Compound & Symmetry & Method & Result \\
\hline
Ni6Y13 & Im-3 & DFT (r2SCAN) & largest atomic moment 0.73 μB; magnetisation 0.05 T; size of the spin polarisation at Fermi level 43 %; lead of parallel spins over the best other order 29 meV per magnetic atom \\
Ba3Cl4Cs2Ge & I4/mmm & HSEsol & density 3.99 g/cm³; energy above competing phases 105 meV/atom \\